When substitutional technetium on the titanium site in tetragonal strontium titanate (charge -1, spin 1, about C2h symmetry, nucleus: Tc with 6 O at 1.98 to 2.02 Å, part of the defect and with the most spin) is calculated with r2SCAN on HSE06 geometries (remark: not checked against measurements; some of the distortion may be the host's own), the quadrupole coupling constant C<sub>Q</sub> of ⁹⁹Tc is -11.9 MHz.
We ran PBEsol on HSE06 geometries on Tc on Al's site in α-Al2O3 (R-3c) (charge +1, spin 3/2, about C3 symmetry, nucleus: Tc with 6 O at 1.96 to 2.00 Å, part of the defect and with the most spin) (remark: not checked against measurements) and found that its quadrupole coupling constant C<sub>Q</sub> of ⁹⁹Tc is -2.19 MHz.